Sc₂NbZn (P4/mmm, tetragonal) | DFT (r2SCAN) (remark: metallic, and in good metals electrons carry most of the heat) | bulk over shear modulus 1.97 | longitudinal sound speed 5.37 km/s | transverse sound speed 2.95 km/s | mean sound speed 3.29 km/s | Debye temperature 364 K | minimum lattice thermal conductivity 0.87 W/(m K)
LiBaHf2F11 (I4/m) | hybrid DFT (HSE06) | computed least direct gap 9.06 eV | computed band gap with spin-orbit coupling 9.05 eV | computed least direct gap with spin-orbit coupling 9.05 eV